Simulation summary

| Crystal | Symmetry | Functional | Remark | Result |
|---|---|---|---|---|
| Ca2Ni2Si | C2/c, No. 15 | DFT (r2SCAN) | - | absorption of a small sphere in water (400 to 700 nm) 23 μm²/μm³; absorption of a small sphere in water (700 to 1350 nm) 4.3 μm²/μm³ |
| Cs2CO3 | P21/c | DFT (r2SCAN) | - | gap slope with pressure 211 meV/GPa; computed gap slope with log volume -4.45 eV; computed least direct gap slope with log volume -4.80 eV; hydrostatic bulk modulus 21.1 GPa |
| BiGaZrO5 | C2/c | hybrid DFT (HSE06) | - | computed band gap 3.12 eV |
| Sr2AlSbTe5 | Cmc21, No. 36 | hybrid DFT (HSE06) | - | computed least direct gap 1.83 eV; computed band gap with spin-orbit coupling 1.37 eV; computed least direct gap with spin-orbit coupling 1.64 eV |
| ScPtZn3 | P21/m, No. 11 | DFT (r2SCAN) | - | volume 15.9 Å³ per atom |
| CsTaOCl4 | C2, No. 5 | r2SCAN+rVV10 | - | computed least direct gap 3.52 eV; computed band gap with spin-orbit coupling 3.30 eV |
| Ca2Pt3Si | R-3m, No. 166 | DFT (r2SCAN) | metallic, and in good metals electrons carry most of the heat | electronic thermal conductivity by Wiedemann Franz at 300 K 33 W/(m K); bulk over shear modulus 2.44; longitudinal sound speed 4.43 km/s; transverse sound speed 2.28 km/s; mean sound speed 2.56 km/s; Debye temperature 291 K; minimum lattice thermal conductivity 0.73 W/(m K) |
| NiMn2Cl6 | C2/m, No. 12 | r2SCAN+U+rVV10 | - | mean Bader basin volume (Ni) 10.3 Å³; mean Bader basin volume (Mn) 11.1 Å³; mean Bader basin volume (Cl) 27.4 Å³ |
| TiV2Rh9 | P4/mmm, No. 123 | DFT (r2SCAN) | - | resistivity times mean free path along worst axis 11.2 ×10⁻¹⁶ Ω m² |
| Mg3IrPd2Sn3 | P-62m | DFT (r2SCAN) | - | field gradient's asymmetry (Sn) 0.93 |
| Sc3NiCu2Zn3 | P-62m, No. 189 | DFT (r2SCAN) | - | field gradient Vzz (Zn) 1.19 ×10²¹ V/m²; field gradient's asymmetry (Zn) 0.62; quadrupole coupling size (Zn) 3.52 MHz; highest NQR line (Zn) 0.993 MHz |
| MgTi3 | P-6m2 | DFT (r2SCAN) | - | absorption of a small sphere in water (400 to 700 nm) 15 μm²/μm³; absorption of a small sphere in water (700 to 1350 nm) 4.3 μm²/μm³ |
| La3Ti4O12 | Amm2, No. 38 | hybrid DFT (HSE06) | - | sizes of the largest moments within atomic spheres (Ti) 0.17 μB |
| Pt14AgSb | Cmmm, No. 65 | DFT (r2SCAN) | - | resistivity times mean free path along worst axis 8.22 ×10⁻¹⁶ Ω m² |
| CsBe2UF8 | R32, No. 155 | hybrid DFT (HSE06) | - | sizes of the largest moments within atomic spheres (U) 2.48 μB |
| Ti4V3Cr5 | Amm2 | DFT (r2SCAN) | - | volume 13.8 Å³ per atom |